Q: What does r²SCAN+U give for Co2GaF7 in P-1 (remark: the magnetic order is undecided)?
A: The magnetic moment per atom is 0.30 μB/atom.

Task: estimate the r²SCAN+rVV10 result for CBi in P3̄, No. 147.
Answer: magnetic moment per atom 0.00 μB/atom

Task: estimate the HSE06 hybrid DFT result for YbSc2S4 in Pnma.
Answer: magnetic moment per atom 0.00 μB/atom

Q: What does r²SCAN+U give for TiW₂O₆ in Pbcn, No. 60?
A: The magnetic moment per atom is 0.00 μB/atom.